* HfFeZn2Ag2 (space group P-4m2), 2 + 2 superlattice: PBEsol incompressibility 129 GPa
* EuAgAs (space group P6$_{3}$/mmc): SOGGA11 spin polarization near E$_{F}$ 97.29 %, maximum spin magnetic moment on a single atom 6.539 Bohr magnetons